formula	space group	method	result
Ba3As4	Fdd2	r²SCAN+rVV10	G 19.6 GPa; Young's modulus E 50.0 GPa; Poisson's ratio ν 0.28; density ρ 5.16 g/cm³; bulk modulus of elasticity 37.1 GPa; universal elastic anisotropy index 0.16
La11V12O36	P1	r²SCAN+U	B/G 2.09; longitudinal acoustic velocity 6.76 km s⁻¹; transverse acoustic velocity 3.65 km s⁻¹; average elastic wave velocity v_m 4.08 km s⁻¹; T_Debye 528 K; minimal lattice thermal conductivity (k_min) 1.5 W m⁻¹ K⁻¹
Nb14WAl	P4/mmm	r2SCAN	ħω_p 5.38 eV; v_F,rms 4.22 ×10⁵ m/s; resistivity–mean free path product (ρλ) 7.49 ×10⁻¹⁶ Ω m²; lowest plasma frequency ω_p 5.32 eV; plasma frequency along the direction where it is highest 5.52 eV; electrical resistivity times electron mean free path (ρ·λ) for transport along the best axis 7.03 ×10⁻¹⁶ Ω m²
La2PtCu3	Fmmm	r2SCAN	formation energy -0.5 eV/atom
Ba3CdRuO6	R-3c	r2SCAN	net magnetic moment μ 0.2 μB per atom
La4PdGa	C2/c	r2SCAN	real part ε_1 of the complex permittivity for 633 nm light -8.8; optical dielectric constant (imaginary part, 633 nm) 23
ZnPdF6	R-3	r²SCAN + SOC	spin-orbit-induced spin splitting in the valence band 0.00 meV; coefficient α of the SOC-induced valence-band spin splitting 0.00 eV Å; conduction-band spin splitting Δ_c 0.00 meV; spin-splitting strength α in the conduction band 0.00 eV Å
YbNiH3	Pm-3m	r2SCAN	real part ε_1 of the complex permittivity for 633 nm light 4.2; optical dielectric constant (imaginary part, 633 nm) 4.6
BaHgOsO6	C2	r²SCAN + SOC	spin-orbit-induced spin splitting in the valence band 31 meV; conduction-band spin splitting Δ_c 100 meV
Ba2Mo3O10	C2/m	r²SCAN+U	average QTAIM charge of Ba 1.67 e; average QTAIM charge of Mo 2.71 e; average QTAIM charge of O -1.15 e
Y(BH4)3	Fm-3c	r2SCAN	valence-band separation E_v1 − E_v2 0.00 eV
ScZr2Ru3	P-3m1	r2SCAN	real part ε_1 of the complex permittivity for 633 nm light 2.4; optical dielectric constant (imaginary part, 633 nm) 21
VMnCoRu	F-43m	r2SCAN	saturation magnetisation μ_0M_s 1.13 T; spin polarization at the Fermi level 12 %
MgMn3Ru3P4	P-6m2	r2SCAN	mean atoms-in-molecules (AIM) basin volume for Mg 5.5 Å^3; mean atoms-in-molecules (AIM) basin volume for Mn 10.1 Å^3; mean atoms-in-molecules (AIM) basin volume for Ru 16.3 Å^3; mean atoms-in-molecules (AIM) basin volume for P 16.0 Å^3
C16H28Cl2F6P2Pd	P-1	r²SCAN+rVV10	atomic volume 10 Å^3/atom
Ag2CrO4	Fddd	r²SCAN shifted to the HSE06 gap	n_a(589 nm) 3.15; n_b(589 nm) 2.70; refractive index n_c at 589 nm 2.91